Nd2Ni2Cl [P63/mmc, No. 194] was studied in r²SCAN, where its cell volume per atom equals 22.3 Å³/atom.